DFT results

Crystal	Symmetry	Case	Functional	Remark	Result
third transition state in the aqueous cleavage of the Si-O bond of Si(CF3)(OH)2-OSiH3 (a cluster model of a low-k film or a silane's monolayer) by water (helped by H3PO4)	-	3 further explicit waters, etchant at 1 mol/L, associative path; at this point: H transfer	ωB97M-V/SMD//B3LYP-D4	-	Wiberg bond index (WBI) for the Si-O bond to the departing group 0.43; IAO net charge q(Si) of the central atom 1.73 e; intrinsic atomic orbital (IAO) charge of the departing oxygen -0.90 e
rocksalt-structured GaN with 37.5% of its cation sites taken by Zn and 12.5% by Mo	-	zero external stress, random alloy modelled by one Ga₂₄Zn₁₈Mo₆N₄₈ SQS	HSE06 on r²SCAN+rVV10 geometries	the same calculation in r2SCAN+rVV10 missed its lab check; a structure wasn't relaxed in its final electronic state; a structure has almost no gap, so the k-mesh may be too coarse	energy above the wurtzite phase 534.6 meV per formula unit
cubic InP	F4̄3m, No. 216	vacancy-mediated N diffusion on the P sublattice, path: the lowest for long-range travel, charge -1	DD-r²SCAN	a rival form or path lies close; the same calculation in r2SCAN missed its lab check	minimum eigenvalue of ΔPij = Pij(saddle) − ⟨Pij(ground state)⟩, averaged over orientations, P being the elastic dipole tensor (positive for expansion) -6.8 eV; ΔP2 (ΔP1 ≤ ΔP2 ≤ ΔP3), principal values of the saddle-point elastic dipole minus the orientation-averaged ground-state dipole, positive = expansive 6.2 eV; ΔP_max, largest principal elastic dipole of the transition state after subtracting the orientation-averaged ground-state dipole (positive for dilatation of the crystal) 12.6 eV
bare Co(0001) slab	-	surface Co atom (bonded to 9 Co, and to Zn of the adsorbate; level with the adsorbate-free surface's top heavy atom; one of 3 alike) beside the adsorbed product of the step ZnEt* → Zn* + Et* (earlier: ZnEt2 dissociates at its bond to Et), coverage = 1.19/nm2	PBEsol ΔSCF on r²SCAN+rVV10 geometries	its lab check passed, but had no case like this; the product may have lower forms; about the mean of a spin-split line	Co 2p3/2 BE shift from the substrate signal -0.16 eV
baddeleyite (ZrO₂)	-	substitutional C impurity at the O site, O site with CN = 3, q = -2, defect conc. 1E20/cm3, excl. free-carrier scattering, direction-averaged	HSE06 (partly with r²SCAN force constants) + T-matrix and Boltzmann transport	the same calculation in r2SCAN missed its lab check on dopants that give free carriers; the host's anharmonic force constants fit less well than usual	κ_lat at 300 K with the defects modeled as pure mass disorder 10.6 W/(m·K)
bare (010) β-Ga₂O₃	-	surface Ga atom (bonded to 3 O, and to O of the adsorbate; 0.2 Å below the adsorbate-free surface's top heavy atom) beside reacted MoO2Cl2 (split into ClMoO2 (on Ga and O) and Cl (on Ga)), coverage = 0.73/nm2	HSE06 ΔSCF on r²SCAN+rVV10 geometries	its lab check passed, but had no case like this; the surface is metastable, as it has a lower form; other products may be lower	Ga 2p3/2 BE shift from the substrate signal -0.17 eV
an SnS-type monolayer of PbGeSSe (Ge and S above, Pb and Se below)	-	relaxed from a polar start	LDA	not checked against measurements	lattice constant along the armchair direction 4.358 angstrom; lattice period along the zigzag axis 3.952 angstrom; separation of the two outermost atomic planes 2.72 angstrom; polar displacement of the metal atoms along the armchair direction 0.369 angstrom; 2D in-plane polarisation 292 pC/m; V(top vacuum) − V(bottom vacuum) -1.011 V
parallel CdI₂-type ZnBr₂-on-ZrS₂ bilayer in AbC AbC registry	-	stacking sequence read from the bottom up, capital letters denote anions, lattice-matched by strain	rev-vdW-DF2 with spin-orbit coupling	not checked against measurements	valence band maximum at the Γ point with respect to the top-surface vacuum level -6.519 eV; share of the VBM partial charge density in layer 1 from the bottom 99 %; share of the VBM partial charge density in layer 2 from the bottom 1 %; M-valley conduction band edge Ec relative to the vacuum level on the upper side -5.360 eV; layer 1 character of the conduction-band minimum (bottom layer = 1) 99 %; layer 2 character of the conduction-band minimum (bottom layer = 1) 1 %
N vacancy with added Cl near the Si₃N₄/Si(001) interface	-	0.1 angstroms inside the silicon from interface 1	HSE06	one site in one model	total spin magnetic moment (q = -1) 1 μ_B; d(Cl–Si), shortest bond of the Cl atom, q = -1 2.110 angstrom; partial charge of the chlorine atom from intrinsic atomic orbitals, charge state -1 -0.27 e; maximum on-site spin moment from Hirshfeld partitioning, on Si, charge state -1 0.42 μ_B
bare Cu(111) slab	-	C atom (in C6H18N3Ti; bonded to 3 H and N; one of 6 alike) of the adsorbed product of the step Ti(NMe2)4 → Ti(NMe2)3* + NMe2*, coverage = 1.14/nm2	r²SCAN ΔSCF on r²SCAN+rVV10 geometries	not checked against measurements; the product may have lower forms	core-level C 1s binding-energy shift (relative to C bonded to 3 H and N in gaseous Ti(NMe2)4, a mean over 8 such atoms, after adding the adsorbate-free surface's work function) -0.44 eV; initial-state part of the C 1s shift (relative to C bonded to 3 H and N in gaseous Ti(NMe2)4, a mean over 8 such atoms, after adding the adsorbate-free surface's work function) 1.56 eV; final-state (screening) part of the C 1s shift (relative to C bonded to 3 H and N in gaseous Ti(NMe2)4, a mean over 8 such atoms, after adding the adsorbate-free surface's work function) -2.00 eV
ZrCl₄ adsorbed on GaN(0001) with 3/4 of the surface Ga atoms capped by H	-	coverage 0.95 × 10¹⁴ cm⁻², molecular state	r²SCAN+rVV10	the slab has an unscreened polarization field; a bond of the surface opens	deformation energy of the surface 0.85 eV; adsorbate distortion energy 0.85 eV; interaction term of the adsorption energy, with adsorbate and surface in their deformed geometries -3.88 eV; Ec^nl contribution to E_ads -0.54 eV; change in zero-point energy upon adsorption 0.02 eV; top harmonic vibrational wavenumber of the adsorbate 408 cm^-1
Rh interstitial in a-ZrO₂	-	charge state 0, averaged over cells	HSE06 on r²SCAN geometries	not checked against measurements; a learned potential made the glass	diffusion barrier for 10 Å of travel starting at the global-minimum site 2.18 eV